Compound & Symmetry & Functional & Result \\
\hline
K$_4$PdPu$_3$O$_{12}$ & Im-3m & r2SCAN+U & mean K Bader volume 17.7 Å³; mean Pd Bader volume 14.8 Å³; mean Pu Bader volume 13.6 Å³; mean O Bader volume 14.2 Å³ \\
Ag2FeGeSe4 & Pmn21 & r²SCAN & energy separation to the next valence band of the same spin 0.00 eV \\
ordered Sr$_{0.5}$Ca$_{0.5}$Cu & R3m & r2SCAN+rVV10 & reflectivity (450 nm) 49 %; reflectivity (550 nm) 66 %; reflectivity (633 nm) 74 %; reflectivity (650 nm) 74 % \\
copper hydrogen phosphate & R-3 & r²SCAN & energy above the convex hull 0.0 meV atom⁻¹; cohesive energy 4.65 eV atom⁻¹; density 3.21 g/cc \\
SrAuSn2 & P21/m & r²SCAN & mean Sr Bader volume 20.7 Å³; mean Au Bader volume 29.2 Å³; mean Sn Bader volume 30.0 Å³ \\
AcAg$_2$BS$_4$ & I222 & r2SCAN shifted to the HSE06 gap & zero-frequency electronic refractive index 2.59; electronic contribution to the dielectric constant 6.69; refractive index at 589 nm 2.77; static electronic birefringence 0.125; double refraction for 589 nm light 0.162; optical absorption edge at 1 μm⁻¹ (direct transitions only) 2.75 eV \\
LaCr6S8 & R-3 & r²SCAN & bulk modulus K 67 GPa \\
Ac$_2$CdZrO$_6$ & P2$_1$/c & r²SCAN & computed minimum direct band gap with spin-orbit coupling 4.63 eV \\
Cs$_2$Rb$_3$AtO$_6$ & C2/m & r²SCAN & average volume per atom 22 Å^3/atom \\
MoPdPt & Pmmn & r²SCAN & ε$_2$^inter(3 eV) 32; ε$_2$^inter(5 eV) 7.6 \\
V$_6$ZnGa$_2$ & P-1 & r²SCAN & total magnetic moment per atom 0.0 Bohr magnetons per atom \\
CsZn2(BO3)Cl2 & R32 & GW (G0W0 from r2SCAN) & computed minimum vertical gap between the valence and conduction bands 7.49 eV; QP weight at the VBM 0.80; quasiparticle weight at the conduction band minimum 0.86; computed E$_g$^SOC 6.95 eV; computed minimum direct band gap with spin-orbit coupling 7.49 eV \\
ZrGeO4 & I41/amd & HSE & computed minimum vertical gap between the valence and conduction bands 6.31 eV; computed E$_g$^SOC 6.31 eV \\
ScCo4Ge6 & I-42m & r²SCAN & ε$_2$^inter(0.5 eV) 34; ε$_2$^inter(0.75 eV) 22; ε$_2$^inter(1 eV) 9.2; ε$_2$^inter(1.25 eV) 9.6; ε$_2$^inter(1.5 eV) 15; ε$_2$^inter(2 eV) 20 \\
PSeCl & C2/m & r2SCAN+rVV10 & electron density-of-states effective mass 0.83 m0; conduction band effective density of states N$_c$ at 300 K 1.9e+19 per cm³; ΔE to next CB 0.11 eV; effective mass of a hole (m*$_h$) 2.2 m0; valence-band density-of-states effective mass 5.3 m0; effective density of states in the valence band at 300 K 3.1e+20 per cm³ \\
C9H8N2S & P43 & r2SCAN+rVV10 shifted to the HSE06 gap & zero-frequency electronic refractive index 1.90; electronic contribution to the dielectric constant 3.63; refractive index at 589 nm 1.99; static electronic birefringence 0.051; double refraction for 589 nm light 0.048; Abbe number (ν$_d$) 13 \\